Calculated properties

According to DFT (PBEsol), Pt5CuP in P4/mmm, No. 123 (under uniaxial strain of +1.2% in the [100] direction) has a mean density of states in a window of roughly ±0.2 eV centred on EF of 0.785 states/eV per atom, an E_strain of 0.852 meV/atom and an axial stress under uniaxial loading (tensile positive) of 1.868 GPa.

At the r2SCAN meta-GGA level, OsCuO3 in R-3, No. 148 (remark: doubtful: a missing or small moment may come from starting with too little spin, or none) shows a mean density of states in a window of roughly ±0.2 eV centred on EF of 0.792 states/eV per atom.